Simulation summary

formula & system & functional & remark & quadrupole coupling C_Q of ⁷¹Ga [MHz] \\
\hline
a-InGaZnO$_4$ model prepared by cooling at 3 K/ps & Ga atom (bonded to 5 O at 1.80 to 2.15 Å), defect-free, quenched sample 2 & LAK on r2SCAN geometries & such values missed their lab check; a learned potential made the glass & 13.7 \\